- HfMnGe (space group P-62m): r2SCAN net spin moment 0.94 μ_B/atom
- Cs-Ag-Sn compound Cs3AgSn4 (space group #59): r2SCAN+rVV10 net spin moment 0.00 μ_B/atom
- iridium silicide (IrSi64) (space group #166): r2SCAN net spin moment 0.00 μ_B/atom
- Mn3Sn2Ge (space group P6/mmm): r2SCAN net spin moment 1.25 μ_B/atom
- Pr-Ni-Ga compound Pr2Ni3Ga (space group #44): r2SCAN (remark: 4f moments left out) net spin moment 0.00 μ_B/atom
- CdC6H6O6N2·5H2O (space group #15): r2SCAN+rVV10 net spin moment 0.00 μ_B/atom
- cubic Zn3N2: r2SCANh net spin moment 0.00 μ_B/atom
- titanium tantalum nitride (TiTaN) (space group #164): r2SCAN net spin moment 0.00 μ_B/atom
- Ba16Ag8Sc7AlO32 (space group I4/mmm): r2SCAN net spin moment 0.00 μ_B/atom
- Cu2GaBSe4 (space group #82): HSE06 net spin moment 0.00 μ_B/atom
- K4As2Se5 (space group #14): r2SCAN net spin moment 0.00 μ_B/atom
- rutile TiO2 (space group #136): r2SCANh net spin moment 0.00 μ_B/atom
- Cd31FeO16Te16 (space group C2): r2SCAN (remark: the magnetic order is undecided) net spin moment 0.06 μ_B/atom
- mercury indium selenide (Hg3In2Se6) (space group #146): HSE06 net spin moment 0.00 μ_B/atom
- alpha-ZrSi: r2SCAN net spin moment 0.00 μ_B/atom
- barium strontium titanium oxide (BaSr3Ti4O12) (space group #123): r2SCAN+rVV10 net spin moment 0.00 μ_B/atom
- Li-Hf-Al compound LiHf2Al3 (space group #166): r2SCAN (remark: the magnetic order is undecided) net spin moment 0.00 μ_B/atom
- Y27CuB53 (space group P-6m2): r2SCAN net spin moment 0.00 μ_B/atom
- BeCdSi2P4 (space group #82): r2SCAN net spin moment 0.00 μ_B/atom
- hafnium cobalt silicide (HfCoSi) (space group #62): r2SCAN net spin moment 0.27 μ_B/atom
- Ag16Cu8RhP7Se32 (space group P1): r2SCAN net spin moment 0.00 μ_B/atom
- ordered Mg0.0625Zn0.9375O (space group #8): r2SCANh net spin moment 0.00 μ_B/atom
- La3Ni2Ga2 (space group Pbcm): r2SCAN net spin moment 0.00 μ_B/atom
- gallium sulfide (GaS2) (space group #2): HSE06+D3 net spin moment 0.00 μ_B/atom
- Sr2Sn(OH)8 (space group P21/c): HSE06 net spin moment 0.00 μ_B/atom
- Fe-Ir compound Fe5Ir (space group #65): r2SCAN net spin moment 2.44 μ_B/atom
- Rh-Pd compound Rh3Pd (space group #123): r2SCAN net spin moment 0.00 μ_B/atom
- ordered MgTe0.8Se0.2 (space group #82): r2SCAN+rVV10 net spin moment 0.00 μ_B/atom
- PrAgOSe (space group P4/nmm): HSE06 (remark: 4f moments left out) net spin moment 0.00 μ_B/atom
- pre-perovskite PbTiO3 (space group I4/m): r2SCAN net spin moment 0.00 μ_B/atom
- In3SbSe2 (space group I4/mmm): r2SCAN+rVV10 net spin moment 0.00 μ_B/atom
- magnesium rhodium antimonide (MgRhSb) (space group #216): r2SCAN net spin moment 0.00 μ_B/atom